Calculated properties

HSE06 on r²SCAN geometries gives an In atom (bonded to 6 O at 2.12 to 2.26 Å) in In-Ga-Zn oxide (amorphous, 2:3:1 metal atomic ratio) (melt-quench model no. 2, without defects) (remark: such values missed their lab check, which had only other elements; a learned potential made the glass) a nuclear quadrupole interaction constant C_Q(¹¹⁵In) of 127 MHz.

HSE06-D3(BJ)//r²SCAN+rVV10 gives the reaction I* + H* → HI(g) (recombinative desorption) at the two atoms of one dimer (Si-I and Si-H) on otherwise clean Si(001)-2×1 (2.36 nm² cell) (remark: r2SCAN+rVV10 missed its lab check on barriers; no saddle was found) an activation energy barrier (Ea) of 3.09 eV.